DFT results

With DFT (r2SCAN), we obtain for Al₃Li₄Ge₃O₁₂I (space group P-43n, #218) a vibrational free energy (50 K) of 79 meV/atom, a vibrational free energy (100 K) of 77 meV/atom, a vibrational free energy (200 K) of 69 meV/atom, a vibrational free energy (298 K) of 54 meV/atom, a vibrational free energy (600 K) of -25 meV/atom and a vibrational free energy (1000 K) of -183 meV/atom.
Calculations on WYN₃ (space group Ama2, #40) with DFT (r2SCAN) yield a calculated least direct gap of 2.02 eV and a calculated band gap with spin-orbit coupling of 1.77 eV.
With r²SCAN+rVV10 and r²SCAN, we obtain for BaAg2SiSe2S2 (space group C2) an elastic constant (C46) of -0.4 GPa.
With r²SCAN+rVV10 and r²SCAN, we obtain for SnAg₂SrSe₂S₂ (space group C2, #5) an elastic constant (C11) of 59.2 GPa, an elastic constant (C12) of 39.0 GPa, an elastic constant (C13) of 25.6 GPa, an elastic constant (C22) of 97.3 GPa, an elastic constant (C23) of 33.6 GPa and an elastic constant (C33) of 51.5 GPa.